Calculations on a two-dimensional (2D) nanosheet of TiSn$_{4}$Se$_{10}$ (space group #12) (number of layers: 1) with rVV10 yield an average DOS within approximately ±0.2 eV of the Fermi level of 0.197 states/eV per atom.